First-principles data

We ran HISS on GaS (Pnnm) and found that its theoretical band gap is 3.00 eV. When GaS (phase not stated) is measured, the band gap is 2.5 eV (indirect, bulk).
We ran hybrid DFT (HSE06) on Al<sub>5</sub>P<sub>4</sub>As (I-4) (at 1 GPa) and found that its theoretical band gap is 2.22 eV.